## GaAl3N2As2 [P3m1, trigonal]
MS1 results
volume: 16.5 Å³/atom

## Al2BAs3 [I-4m2, tetragonal], (001) biaxial strain, ε = +0.75%
r2SCAN results
strain normal to the (001) plane: -0.543 %

## cubic perovskite CsHgCl3
r2SCAN results
density of states within about 0.2 eV of the Fermi level: 0.069 states/eV per atom

## LaTiAu2Ga [I-4m2, tetragonal]
HSE06 results
volume: 21.3 Å³/atom

## Sb3GaP4 [P3m1, trigonal]
HSE06 results
calculated band gap: 0.70 eV

## PdCu2 [C2/m], at 4 GPa
r2SCAN results
volume: 12.4 Å³/atom

## MgCdSSe [Pmm2, orthorhombic]
WC results
remark: doubtful: it includes the strain energy of another functional's geometry
formation energy: -0.96 eV/atom

## Sc2Rh3Ge [R-3m, rhombohedral]
PBEsol results
density of states within about 0.2 eV of the Fermi level: 0.633 states/eV per atom
shear modulus (Hill average): 69.90 GPa
Young's modulus (Hill average): 184.9 GPa
elastic constant C11: 290.5 GPa
elastic constant C12: 92.60 GPa
elastic constant C13: 122.5 GPa

## Cd4ZnS2Se3 [Imm2, orthorhombic]
PET-OMat-S (machine-learned potential) results
remark: without LO-TO splitting
highest zone-center phonon frequency: 285 cm-1

## GaAl3N4 [P-4m2], -2.4% biaxial strain in the (001) plane
PET-OMAD-S+D3(BJ) (machine-learned potential) results
energy relative to the unstrained cell: 10.81 meV/atom
mean in-plane stress, positive in tension: -7.055 GPa

## ZrGaTl2 [I4/mmm]
LDA results
formation energy: -0.18 eV/atom

## AgCuAl6 [P4/mmm, tetragonal]
PBEsol results
density of states within about 0.2 eV of the Fermi level: 0.357 states/eV per atom

## MnInAl2 [I4/mmm]
r2SCAN results
density of states within about 0.2 eV of the Fermi level: 0.451 states/eV per atom
mean Fermi velocity: 7.383 10⁵ m/s
spin polarisation near the Fermi level: -16.47 %
largest spin moment on one atom: 3.557 μB

## TaZr3CN3 [P4mm]
HSE06 results
volume: 11.7 Å³/atom

## Si2SO3 [C2, monoclinic]
r²SCAN+D3(BJ)-ATM results
volume: 16.2 Å³/atom

## 4H-SiC, +1.6% uniaxial strain parallel to [11-20]
r2SCAN results
mean transverse strain: -0.216 %

## Ti2InSi [P4/mmm, tetragonal]
LAK results
density of states within about 0.2 eV of the Fermi level: 0.481 states/eV per atom

## MgSe2 [R-3m, rhombohedral], (0001) biaxial strain, ε = +2.4%
r2SCAN results
energy relative to the unstrained cell: 8.163 meV/atom
mean in-plane stress, positive in tension: 2.108 GPa

## Sr4Cd4SiGe3 [I4mm], on the lattice of Ca4Cd4SiGe3
HSE06 results
density of states within about 0.4 eV of the Fermi level: 0.171 states/eV per atom

## MgCu2GeTe2Se2 [Fmm2, orthorhombic]
revTPSS results
remark: doubtful: it includes the strain energy of another functional's geometry
energy of mixing from MgCu2GeSe4 and MgCu2GeTe4 in the I-42m structure: 14.83 meV/atom

## Mg7Zn [Fm-3m, cubic]
r2SCAN results
electron-phonon coupling constant λ: 0.366
electrons' mean free path at 300 K: 15.72 nm

## Hf8Rh2AgAu [I4/mmm, tetragonal], (110) biaxial strain, ε = -2%
r2SCAN results
strain normal to the (110) plane: 1.988 %

## V3Mn2Co [P4/mmm, tetragonal]
PBEsol+DMFT results
largest lasting moment of a d shell in the paramagnet: 0.704 μB
largest instantaneous moment of a d shell: 1.871 μB
mass enhancement of the quasiparticles: 1.745

## Li2HgPbO4 [I-42m, tetragonal]
PBEsol results
formation energy: -1.17 eV/atom

## RbAg5 [P6/mmm, hexagonal]
PBEsol results
bulk modulus: 63 GPa

## Ga2SeTe2 [Cc, monoclinic]
LDA results
remark: doubtful: it includes the strain energy of another functional's geometry
formation energy: -0.34 eV/atom

## B3PAsSb [Imm2, orthorhombic], pressure: 9 GPa
PET-MAD-S 1.6 (machine-learned potential) results
volume: 13.5 Å³/atom

## BaCaOS [P6_3mc, hexagonal]
PBEsol results
lowest optical phonon at the zone centre (negative if imaginary): 48.57 cm⁻¹
mean electronic relative permittivity: 4.059
long-wavelength refractive index (mean over directions): 2.015
birefringence (extraordinary less ordinary index): -0.012

## Nb2Os [P-3m1]
HSE06 results
density of states within about 0.2 eV of the Fermi level: 0.291 states/eV per atom
shear modulus (Hill average): 126.1 GPa
Young's modulus (Hill average): 326.6 GPa
elastic constant C11: 420.6 GPa
elastic constant C12: 168.7 GPa
elastic constant C13: 199.7 GPa

## Ba3OS2 [P-3m1], +0.8% uniaxial strain along [1-100]
PBEsol results
calculated smallest direct gap: 2.023 eV

## MnFe2Al3 [P4/mmm], at 12 GPa
PBEsol+DMFT results
calculated band gap: 0.00 eV

## LaIrSb [I4_1md, tetragonal]
PBEsol results
bulk modulus: 111 GPa